Relaxed structures from a DFT study of interstitial H at the Al core of the 30° Shockley partial in AlAs (F-43m)

They can include metastable forms and reference structures, such as a clean host or a free molecule. Learned potentials proposed many of the starting structures, and made any amorphous part.

The defect in the perfect supercell (Al288As288H, charge -1), relaxed in r2SCAN:
577
Lattice="20.8685 -19.675 0 20.8685 19.675 0 0 0 16.0646" pbc="T T T"
As 20.874 -17.215 -0.001
Al 23.191 -16.396 -0.001
As 16.23 -13.946 -0.001
As 23.19 -13.937 -0.001
Al 18.548 -13.121 -0.001
Al 25.508 -13.117 0
As 11.597 -10.66 -0.001
As 18.55 -10.66 -0.001
As 25.505 -10.661 0
Al 13.915 -9.839 -0.001
Al 20.87 -9.839 0
Al 27.823 -9.834 0.001
As 13.915 -7.379 -0.001
As 20.869 -7.379 0
As 27.821 -7.385 0.008
Al 9.279 -6.558 -0.001
Al 16.234 -6.558 -0.001
Al 23.19 -6.559 0
As 9.281 -4.098 -0.001
As 16.235 -4.098 -0.001
As 23.19 -4.099 -0.002
Al 4.644 -3.278 -0.001
Al 11.599 -3.277 -0.001
Al 18.554 -3.278 -0.001
As 4.644 -0.818 -0.001
As 11.599 -0.818 -0.001
As 18.555 -0.819 0
Al 0.005 0 -0.001
Al 6.962 0.003 -0.001
Al 13.918 0.004 0
Al 20.875 0.001 -0.001
As 6.963 2.462 0
As 13.918 2.462 0
As 20.873 2.46 0
Al 9.281 3.285 0
Al 16.236 3.285 0.001
Al 23.193 3.279 -0.001
As 9.281 5.742 0
As 16.235 5.742 0.002
As 23.192 5.739 0.001
Al 11.6 6.571 0
Al 18.553 6.563 0.002
Al 25.511 6.558 -0.001
As 11.6 9.027 -0.002
As 18.554 9.021 0.004
As 25.51 9.018 0
Al 13.929 9.835 0.003
Al 20.87 9.841 0.002
Al 27.829 9.836 -0.001
As 13.968 12.274 0.049
As 20.872 12.3 0.001
As 27.83 12.296 -0.001
Al 16.255 13.119 0.004
Al 23.19 13.117 0
As 23.196 15.577 -0.001
Al 31.343 -0.045 1.944
Al 19.711 -16.396 2.006
As 19.712 -13.937 2.007
As 26.671 -13.935 2.008
Al 15.073 -13.122 2.006
Al 22.03 -13.117 2.007
As 15.074 -10.66 2.007
As 22.029 -10.658 2.008
As 28.99 -10.655 2.007
Al 10.438 -9.839 2.006
Al 17.392 -9.839 2.007
Al 24.349 -9.837 2.007
Al 31.31 -9.824 2.009
As 10.438 -7.379 2.007
As 17.392 -7.379 2.007
As 24.343 -7.378 2.01
As 31.312 -7.373 2.004
Al 12.756 -6.558 2.007
Al 19.711 -6.558 2.007
Al 26.665 -6.561 2.005
Al 33.641 -6.552 2.012
As 5.804 -4.098 2.007
As 12.758 -4.098 2.007
As 19.712 -4.098 2.007
As 26.661 -4.101 2.01
Al 8.121 -3.277 2.007
Al 15.076 -3.277 2.007
Al 22.032 -3.279 2.006
Al 28.98 -3.271 2.003
Al 35.963 -3.272 2.011
As 1.167 -0.818 2.007
As 8.122 -0.818 2.007
As 15.076 -0.818 2.008
As 22.032 -0.819 2.007
As 28.996 -0.814 2.005
As 35.945 -0.815 1.997
Al 3.484 0.001 2.007
Al 10.44 0.004 2.008
Al 17.396 0.003 2.008
Al 24.354 -0.002 2.005
Al 38.258 -0.001 2.003
As 31.311 2.43 1.997
As 3.485 2.461 2.007
As 10.44 2.462 2.008
As 17.395 2.461 2.009
As 24.352 2.459 2.007
As 38.263 2.459 2.005
Al 5.803 3.282 2.008
Al 12.759 3.285 2.008
Al 19.714 3.282 2.009
Al 26.673 3.276 2.003
Al 33.622 3.266 1.998
As 12.758 5.742 2.008
As 19.713 5.741 2.01
As 26.67 5.737 2.007
As 33.624 5.731 2.005
Al 8.122 6.564 2.008
Al 15.079 6.561 2.015
Al 22.032 6.56 2.009
Al 28.99 6.553 2.005
As 15.078 9.014 2.019
As 22.032 9.019 2.01
As 28.988 9.015 2.007
Al 17.394 9.843 2.013
Al 24.35 9.838 2.008
As 17.405 12.302 2.021
As 24.352 12.298 2.008
Al 19.718 13.118 2.015
Al 26.669 13.117 2.007
As 19.719 15.578 2.006
Al 22.034 16.397 2.006
As 33.671 -4.102 2.057
As 20.873 -17.215 4.014
Al 23.191 -16.395 4.015
As 16.234 -13.938 4.014
As 23.192 -13.935 4.015
Al 18.551 -13.118 4.015
Al 25.511 -13.113 4.015
As 11.597 -10.66 4.014
As 18.552 -10.658 4.016
As 25.511 -10.655 4.015
Al 13.915 -9.839 4.014
Al 20.87 -9.838 4.016
Al 27.833 -9.832 4.014
As 13.915 -7.379 4.015
As 20.868 -7.378 4.017
As 27.83 -7.374 4.015
Al 9.279 -6.558 4.015
Al 16.233 -6.558 4.015
Al 23.188 -6.558 4.017
Al 30.156 -6.559 4.007
As 9.281 -4.098 4.015
As 16.234 -4.098 4.015
As 23.186 -4.098 4.016
As 30.152 -4.097 4.005
As 37.119 -4.102 4.018
Al 4.644 -3.278 4.015
Al 11.599 -3.277 4.015
Al 18.553 -3.277 4.015
Al 25.507 -3.28 4.014
Al 32.474 -3.272 4.013
As 4.645 -0.819 4.016
As 11.599 -0.818 4.016
As 18.554 -0.818 4.016
As 25.512 -0.819 4.013
As 32.463 -0.815 4.005
As 39.423 -0.82 4.012
Al 0.003 -0.001 4.014
Al 6.962 0.003 4.016
Al 13.918 0.004 4.016
Al 20.874 0.001 4.015
Al 27.836 -0.001 4.007
Al 34.784 -0.01 4.008
As 6.963 2.461 4.016
As 13.918 2.462 4.017
As 20.873 2.461 4.017
As 27.83 2.46 4.013
As 34.784 2.455 4.011
Al 9.281 3.284 4.016
Al 16.237 3.282 4.019
Al 23.193 3.28 4.014
Al 30.155 3.264 4.001
Al 37.1 3.275 4.013
As 9.281 5.741 4.017
As 16.237 5.738 4.023
As 23.191 5.74 4.017
As 30.149 5.729 4.011
Al 11.601 6.565 4.017
Al 18.555 6.562 4.02
Al 25.511 6.558 4.014
Al 32.466 6.553 4.012
As 11.6 9.02 4.017
As 18.555 9.02 4.021
As 25.51 9.018 4.016
Al 13.922 9.841 4.03
Al 20.872 9.839 4.019
Al 27.829 9.837 4.014
As 13.915 12.29 4.042
As 20.878 12.298 4.023
As 27.829 12.297 4.016
Al 16.23 13.112 4.027
Al 23.194 13.117 4.019
As 23.196 15.577 4.015
Al 18.561 16.393 4.017
Al 19.712 -16.397 6.022
As 19.713 -13.937 6.023
As 26.671 -13.933 6.024
Al 15.074 -13.119 6.022
Al 22.032 -13.116 6.023
As 15.074 -10.658 6.023
As 22.032 -10.656 6.023
As 28.99 -10.653 6.024
Al 10.438 -9.839 6.022
Al 17.393 -9.838 6.023
Al 24.352 -9.835 6.023
As 10.438 -7.378 6.023
As 17.391 -7.378 6.024
As 24.351 -7.376 6.023
As 31.309 -7.374 6.023
Al 12.757 -6.558 6.023
Al 19.71 -6.557 6.023
Al 26.673 -6.557 6.022
Al 33.635 -6.563 6.049
As 5.806 -4.099 6.022
As 12.758 -4.098 6.023
As 19.711 -4.098 6.024
As 26.67 -4.097 6.02
As 33.629 -4.102 6.016
Al 8.123 -3.278 6.023
Al 15.076 -3.277 6.023
Al 22.03 -3.278 6.023
Al 28.994 -3.281 6.013
Al 35.948 -3.283 6.02
As 1.166 -0.819 6.022
As 8.123 -0.818 6.024
As 15.077 -0.818 6.024
As 22.032 -0.818 6.023
As 28.989 -0.819 6.018
As 35.945 -0.822 6.02
Al 3.483 0.001 6.023
Al 10.441 0.004 6.024
Al 17.396 0.003 6.025
Al 24.353 0 6.02
Al 31.311 -0.001 6.013
Al 38.262 -0.004 6.021
As 3.484 2.461 6.023
As 10.441 2.462 6.025
As 17.395 2.462 6.028
As 24.351 2.46 6.022
As 31.306 2.46 6.019
As 38.263 2.458 6.021
Al 5.803 3.283 6.024
Al 12.759 3.285 6.025
Al 19.714 3.282 6.026
Al 26.672 3.279 6.02
Al 33.626 3.275 6.018
As 12.759 5.742 6.026
As 19.713 5.741 6.028
As 26.67 5.739 6.022
As 33.625 5.737 6.021
Al 8.122 6.564 6.025
Al 15.078 6.562 6.032
Al 22.032 6.56 6.026
Al 28.99 6.556 6.017
As 15.078 9.017 6.038
As 22.032 9.019 6.028
As 28.988 9.017 6.021
Al 10.444 9.844 6.026
Al 17.394 9.84 6.032
Al 24.351 9.838 6.025
As 17.395 12.298 6.035
As 24.352 12.297 6.027
Al 19.712 13.116 6.03
Al 26.67 13.116 6.025
As 19.722 15.576 6.025
Al 22.037 16.396 6.024
As 20.874 -17.215 8.031
Al 23.192 -16.394 8.031
As 16.235 -13.937 8.03
As 23.192 -13.935 8.031
Al 18.553 -13.117 8.031
Al 25.512 -13.113 8.032
As 11.597 -10.657 8.03
As 18.553 -10.657 8.031
As 25.511 -10.654 8.032
Al 13.915 -9.837 8.031
Al 20.872 -9.837 8.031
Al 27.832 -9.832 8.033
As 13.915 -7.377 8.031
As 20.869 -7.377 8.03
As 27.831 -7.374 8.032
Al 9.28 -6.559 8.032
Al 16.233 -6.557 8.031
Al 23.189 -6.557 8.029
Al 30.156 -6.556 8.032
As 9.281 -4.099 8.031
As 16.234 -4.098 8.032
As 23.191 -4.097 8.03
As 30.148 -4.096 8.024
As 37.108 -4.101 8.029
Al 4.647 -3.278 8.031
Al 11.599 -3.277 8.032
Al 18.552 -3.277 8.031
Al 25.513 -3.278 8.028
Al 32.473 -3.283 8.015
As 4.645 -0.819 8.031
As 11.6 -0.818 8.032
As 18.555 -0.818 8.033
As 25.51 -0.818 8.029
As 32.464 -0.819 8.025
As 39.425 -0.82 8.03
Al 0.004 -0.001 8.031
Al 6.963 0.003 8.031
Al 13.918 0.003 8.032
Al 20.874 0.002 8.032
Al 27.831 -0.001 8.026
Al 34.784 -0.004 8.028
As 6.963 2.462 8.032
As 13.918 2.462 8.033
As 20.874 2.461 8.033
As 27.829 2.46 8.028
As 34.785 2.458 8.029
Al 9.281 3.285 8.033
Al 16.236 3.286 8.037
Al 23.194 3.28 8.032
Al 30.147 3.284 8.024
Al 37.102 3.276 8.03
As 9.281 5.743 8.033
As 16.234 5.745 8.044
As 23.193 5.739 8.033
As 30.146 5.744 8.028
Al 11.601 6.568 8.034
Al 18.553 6.563 8.037
Al 25.512 6.558 8.031
Al 32.466 6.557 8.029
As 11.6 9.024 8.036
As 18.552 9.021 8.041
As 25.511 9.018 8.033
Al 13.922 9.848 8.048
Al 20.87 9.839 8.037
Al 27.83 9.834 8.032
As 20.869 12.298 8.041
As 27.831 12.295 8.032
Al 16.231 13.112 8.046
Al 23.188 13.116 8.035
As 23.201 15.576 8.03
Al 18.555 16.394 8.03
As 13.911 12.303 8.072
Al 19.713 -16.396 10.039
As 19.713 -13.936 10.039
As 26.671 -13.933 10.04
Al 15.075 -13.117 10.038
Al 22.032 -13.115 10.039
As 15.075 -10.656 10.039
As 22.031 -10.656 10.039
As 28.989 -10.653 10.041
Al 10.439 -9.839 10.04
Al 17.393 -9.837 10.039
Al 24.351 -9.835 10.04
As 10.439 -7.379 10.04
As 17.393 -7.377 10.039
As 24.345 -7.376 10.037
As 31.315 -7.371 10.037
Al 12.757 -6.558 10.04
Al 19.712 -6.557 10.039
Al 26.664 -6.556 10.037
As 5.805 -4.099 10.04
As 12.758 -4.098 10.04
As 19.711 -4.098 10.039
As 26.669 -4.096 10.035
As 33.632 -4.106 10.006
Al 8.122 -3.278 10.04
Al 15.076 -3.277 10.04
Al 22.03 -3.278 10.037
Al 28.993 -3.278 10.037
Al 35.947 -3.28 10.038
As 1.168 -0.819 10.038
As 8.123 -0.818 10.04
As 15.077 -0.818 10.041
As 22.033 -0.818 10.039
As 28.988 -0.816 10.034
As 35.946 -0.819 10.036
Al 3.484 0.002 10.039
Al 10.44 0.004 10.04
Al 17.396 0.002 10.041
Al 24.354 0 10.039
Al 31.305 0.016 10.029
Al 38.263 -0.002 10.039
As 3.485 2.461 10.039
As 10.441 2.462 10.04
As 17.396 2.461 10.042
As 24.352 2.46 10.04
As 31.304 2.473 10.031
As 38.264 2.46 10.038
Al 5.803 3.283 10.04
Al 12.76 3.285 10.041
Al 19.715 3.282 10.042
Al 26.673 3.279 10.038
Al 33.627 3.279 10.038
As 12.759 5.742 10.042
As 19.714 5.74 10.044
As 26.671 5.739 10.04
As 33.625 5.74 10.038
Al 8.122 6.565 10.042
Al 22.033 6.56 10.042
Al 28.991 6.553 10.042
As 22.033 9.018 10.043
As 28.989 9.015 10.041
Al 10.442 9.848 10.047
Al 17.385 9.847 10.047
Al 24.351 9.837 10.041
As 24.353 12.297 10.041
Al 19.697 13.116 10.05
Al 26.671 13.116 10.04
As 19.728 15.576 10.031
Al 22.04 16.396 10.036
Al 33.652 -6.572 10.123
Al 15.073 6.579 10.051
As 15.066 9.037 10.066
As 17.375 12.304 10.066
As 20.875 -17.213 12.047
Al 23.192 -16.394 12.047
As 16.235 -13.934 12.046
As 23.192 -13.935 12.047
Al 18.553 -13.116 12.047
Al 25.511 -13.113 12.048
As 11.597 -10.66 12.048
As 18.552 -10.656 12.047
As 25.509 -10.655 12.048
Al 13.915 -9.839 12.048
Al 20.871 -9.836 12.047
Al 27.83 -9.831 12.05
As 13.916 -7.379 12.048
As 20.87 -7.377 12.047
As 27.816 -7.373 12.043
Al 9.279 -6.558 12.048
Al 16.234 -6.558 12.048
Al 23.19 -6.558 12.048
Al 30.138 -6.556 12.031
As 9.281 -4.098 12.048
As 16.235 -4.098 12.048
As 23.186 -4.098 12.044
As 30.155 -4.092 12.04
As 37.136 -4.106 12.025
Al 4.644 -3.278 12.047
Al 11.599 -3.277 12.048
Al 18.554 -3.278 12.048
Al 25.506 -3.281 12.043
Al 32.469 -3.233 11.974
As 4.645 -0.819 12.047
As 11.599 -0.818 12.048
As 18.555 -0.819 12.049
As 25.513 -0.82 12.046
As 32.456 -0.784 12.034
As 39.427 -0.818 12.047
Al 0.005 0.001 12.046
Al 6.962 0.003 12.047
Al 13.918 0.004 12.049
Al 20.875 0.001 12.048
Al 27.837 0 12.047
Al 34.786 0 12.045
As 6.963 2.461 12.048
As 13.918 2.462 12.049
As 20.874 2.46 12.049
As 27.83 2.46 12.046
As 34.785 2.463 12.046
Al 9.281 3.285 12.048
Al 16.236 3.284 12.049
Al 23.194 3.279 12.048
Al 37.102 3.28 12.046
As 9.282 5.743 12.049
As 23.192 5.739 12.05
Al 11.602 6.57 12.048
Al 25.512 6.557 12.049
Al 32.466 6.553 12.049
As 11.608 9.022 12.047
As 25.511 9.018 12.049
Al 27.829 9.836 12.048
As 20.875 12.298 12.049
As 27.83 12.296 12.048
Al 23.191 13.117 12.048
As 23.196 15.577 12.047
Al 18.57 16.393 12.036
Al 30.155 3.264 12.056
As 16.236 5.741 12.051
As 30.149 5.729 12.05
Al 18.553 6.565 12.051
As 18.552 9.022 12.053
Al 20.869 9.839 12.051
Al 13.909 9.921 12.068
Al 16.158 13.103 12.069
As 13.823 12.364 12.219
As 33.717 -3.972 13.901
As 31.245 -7.402 14.032
As 26.66 -4.101 14.046
Al 28.977 -3.271 14.041
Al 36.01 -3.233 14.017
As 28.996 -0.814 14.05
Al 10.436 9.835 14.047
Al 19.717 -16.389 14.055
As 19.715 -13.931 14.055
As 26.668 -13.938 14.056
Al 15.073 -13.121 14.056
Al 22.033 -13.114 14.056
As 15.074 -10.66 14.056
As 22.03 -10.655 14.056
As 28.982 -10.661 14.058
Al 10.438 -9.839 14.056
Al 17.392 -9.839 14.056
Al 24.35 -9.835 14.057
As 10.439 -7.379 14.056
As 17.392 -7.379 14.056
As 24.347 -7.377 14.056
Al 12.757 -6.558 14.056
Al 19.712 -6.558 14.056
Al 26.671 -6.562 14.064
As 5.804 -4.098 14.056
As 12.758 -4.098 14.056
As 19.712 -4.099 14.056
Al 8.121 -3.277 14.056
Al 15.076 -3.277 14.056
Al 22.032 -3.279 14.055
As 1.167 -0.819 14.055
As 8.122 -0.818 14.056
As 15.077 -0.818 14.056
As 22.033 -0.82 14.055
As 35.961 -0.784 14.057
Al 3.483 0.001 14.055
Al 10.44 0.004 14.056
Al 17.396 0.003 14.057
Al 24.355 -0.002 14.055
Al 31.343 -0.047 14.11
Al 38.271 0.017 14.055
As 31.312 2.429 14.061
As 3.483 2.46 14.055
As 10.44 2.462 14.056
As 17.395 2.461 14.058
As 24.352 2.459 14.056
As 38.27 2.473 14.054
Al 5.801 3.28 14.056
Al 12.759 3.286 14.057
Al 19.714 3.282 14.057
Al 26.674 3.276 14.056
Al 33.622 3.267 14.061
As 12.758 5.743 14.058
As 19.713 5.741 14.059
As 26.671 5.737 14.056
As 33.624 5.731 14.056
Al 8.117 6.56 14.056
Al 15.076 6.569 14.057
Al 22.032 6.56 14.058
Al 28.991 6.554 14.056
As 15.074 9.022 14.052
As 22.032 9.019 14.058
As 28.989 9.015 14.056
Al 17.389 9.846 14.062
Al 24.35 9.838 14.057
As 17.395 12.303 14.051
As 24.352 12.298 14.057
Al 19.709 13.118 14.055
Al 26.669 13.117 14.056
As 19.72 15.578 14.054
Al 22.034 16.396 14.055
Al 33.431 -6.344 14.396
H 32.583 -5.567 15.851
Al 32.503 -3.714 15.999
Al 30.152 -6.549 16.051
As 30.078 -4.1 16.052
As 37.107 -4.092 16.054
Al 25.513 -3.282 16.061
As 32.466 -1.019 16.062
As 25.512 -0.821 16.062
As 39.427 -0.817 16.062
Al 27.836 -0.008 16.06
Al 34.719 -0.048 16.06
As 34.776 2.429 16.062
As 27.832 2.456 16.062
Al 30.157 3.267 16.061
Al 37.09 3.264 16.063
As 30.149 5.731 16.063
Al 32.466 6.553 16.063
Al 18.553 16.396 16.061
